{"formula": "AgCuSc2Se4", "sg": "Cm", "xc": "r²SCAN+rVV10", "remark": "doubtful: it includes the strain energy of another functional's geometry", "ScCuSe2–ScAgSe2 mixing energy (C2/m endmembers as reference) [meV per atom]": 28.06}